Simulation summary

## TlBeF₃ [Pnma]
r2SCAN results
closest Be–F contact distance: 1.52 angstrom
closest Tl–F contact distance: 2.73 angstrom

## Nb₆P₂N [C2/m]
r2SCAN results
closest Nb–N contact distance: 2.19 angstrom
closest Nb–P contact distance: 2.54 angstrom

## K₂Ga₂O(PO₄)₂ [P-1]
r2SCAN results
closest P–O contact distance: 1.49 angstrom
closest Ga–O contact distance: 1.76 angstrom
closest K–O contact distance: 2.68 angstrom

## Nb₂NiIr₅ [Amm2]
r2SCAN results
nearest-neighbour spacing d(Ir–Ir): 2.66 angstrom
closest Ni–Ir contact distance: 2.68 angstrom
closest Nb–Ir contact distance: 2.70 angstrom

## CdFeCl14 [P1]
r2SCAN+rVV10 results
nearest-neighbour spacing d(Cl–Cl): 2.01 angstrom
closest Fe–Cl contact distance: 2.16 angstrom
closest Cd–Cl contact distance: 2.42 angstrom

## C₁₀H₁₂IN₃O₆S [P2₁/m]
r2SCAN+rVV10 results
closest H–O contact distance: 0.98 angstrom
closest H–N contact distance: 1.01 angstrom
closest C–H contact distance: 1.08 angstrom
closest C–O contact distance: 1.27 angstrom
closest C–N contact distance: 1.32 angstrom
nearest-neighbour spacing d(C–C): 1.37 angstrom

## Na9FeMo6O24 [R-3]
r2SCAN+U results
closest Mo–O contact distance: 1.74 angstrom
closest Fe–O contact distance: 2.00 angstrom
closest Na–O contact distance: 2.30 angstrom

## C₁₂H₁₂O₆P₂ [P2₁/c]
r2SCAN+rVV10 results
closest H–O contact distance: 1.01 angstrom
closest C–H contact distance: 1.08 angstrom
nearest-neighbour spacing d(C–C): 1.39 angstrom
closest P–O contact distance: 1.51 angstrom